First-principles data

- rocksalt magnesium selenide: HSE03 calculated band gap 2.44 eV [measured: MgSe (zinc blende, F-43m): band gap = 4.05 eV (300 K)]
- BiPd3 (Pmmn, No. 59), on the lattice of Pd3Sn: r2SCAN-L calculated band gap 0.00 eV